{"compound": "SnRbP", "space_group": "R3m, rhombohedral", "method": "r2SCAN", "remark": "without LO-TO splitting", "maximum zone-center phonon frequency (no LO-TO splitting) [cm^-1]": 302}
{"compound": "AgSrAsO4", "space_group": "Cmcm, orthorhombic", "method": "MACE-MPA-0 (machine-learned potential)", "V/N [Å^3/atom]": 15.9}
{"compound": "Al3In3PN5", "space_group": "P3m1, trigonal", "method": "MACE-MPA-0 (machine-learned potential)", "C44 [GPa]": 46.92, "Voigt-Reuss-Hill Poisson ratio ν_VRH": 0.319, "Vickers hardness (empirical model) [GPa]": 7.955, "polycrystalline longitudinal sound velocity [km s⁻¹]": 6.218, "polycrystalline shear wave velocity [km s⁻¹]": 3.207, "ΘD (elastic) [K]": 441.3}
{"compound": "AlGaSe3", "space_group": "R32, rhombohedral", "method": "r2SCAN", "enthalpy of formation [eV/atom]": -0.70}
{"compound": "Ga3InS2Te4", "space_group": "P1, triclinic", "method": "PBEsol", "enthalpy of formation [eV/atom]": -0.38}
{"compound": "Sc2InAl3N6", "space_group": "Pm", "method": "PBEsol", "average high-frequency dielectric constant": 7.852, "long-wavelength refractive index n∞ averaged over polarisation directions": 2.802}
{"compound": "HfBa2Se4", "space_group": "I4/mmm, tetragonal", "system": "(001) in-plane biaxial strain of +0.5%", "method": "DD-RSH-CAM", "calculated minimum direct band gap [eV]": 1.610}
{"compound": "Al2Hg2Sr", "space_group": "I4/mmm, tetragonal", "method": "PBEsol", "enthalpy of formation [eV/atom]": -0.38}
{"compound": "TiAg", "space_group": "Pmma", "system": "+2.4% biaxial strain in the (010) plane", "method": "LDA", "magnetic moment per atom [μB per atom]": 0.00}
{"compound": "Al2Ga2PSb3", "space_group": "R3m, rhombohedral", "method": "MS-B86bl", "V/N [Å^3/atom]": 27.5}
{"compound": "PdGa2", "space_group": "Fm-3m", "method": "PET-OMAD-S (machine-learned potential)", "V/N [Å^3/atom]": 17.1}
{"compound": "VNbO5", "space_group": "Pmn2_1, orthorhombic", "system": "(001) biaxial strain, ε∥ = +2.4%, ε⊥ = 0", "method": "vdW-DF3-opt1", "strain energy [meV atom⁻¹]": 11.27, "⟨σ∥⟩ (tension positive) [GPa]": 5.586}
{"compound": "NiAs-type BaO", "system": "(10-10) in-plane biaxial strain of +1%", "method": "rigid-ion Morse (force field)", "strain energy [meV atom⁻¹]": 1.273, "⟨σ∥⟩ (tension positive) [GPa]": 0.968}
{"compound": "Cd5Be3S8", "space_group": "R3m, rhombohedral", "method": "PBEsol", "hole effective mass (harmonic mean over directions) [m0]": 0.446, "G_VRH [GPa]": 22.32, "Hill-averaged Young's modulus [GPa]": 60.25, "C11 [GPa]": 88.85, "C12 [GPa]": 46.73}
{"compound": "ScCsSTe", "space_group": "R3m, rhombohedral", "method": "TM", "hole effective mass (harmonic mean over directions) [m0]": 0.364}
{"compound": "Ga3InP3Sb", "space_group": "R3m, rhombohedral", "system": "(0001) in-plane biaxial strain of +1%", "method": "r2SCAN", "remark": "without LO-TO splitting", "maximum zone-center phonon frequency (no LO-TO splitting) [cm^-1]": 362}